DFT results

DFT (r2SCAN) gives cubic Ga₄Fe₄Y₃ in I4̄3m a density of states within about 0.4 eV of the Fermi level of 0.688 states/eV per atom, a spin polarisation near the Fermi level of -5.27 % and a largest spin moment on one atom of 2.153 μB.
HISS predicts that a neutral nickel-site vacancy (8-fold site) in hexagonal Ga₆Ni₄Y in P6̄m2 (33-atom cell) has a density of states within about 0.4 eV of the Fermi level of 0.271 states/eV per atom.
v2-sregTM predicts that tetragonal Ir₂Y₅Sb in I4/mcm has a density of states within about 0.4 eV of the Fermi level of 0.873 states/eV per atom.
DFT-LDA predicts that fluorine at the oxygen position in cubic Ta₂LaKO₆ in Fm3̄m (16.7% F) has a density of states within about 0.4 eV of the Fermi level of 0.361 states/eV per atom.